{"compound": "tetragonal TiNbV", "space_group": "P4/nmm, #129", "method": "HSE06", "remark": "doubtful: it includes the strain energy of another functional's geometry", "E_form [eV/atom]": 0.06}